Computed values

At the DFT (r2SCAN) level, pyrochlore erbium stannate (metal: Li, role: anode) shows an average voltage vs. Li down to 0.05 V of 0.99 V, a lithium storage capacity with a lower cutoff voltage of 0.05 V of 647 mAh/g and a volume expansion on discharge to 0.05 V vs. Li metal of 160 %.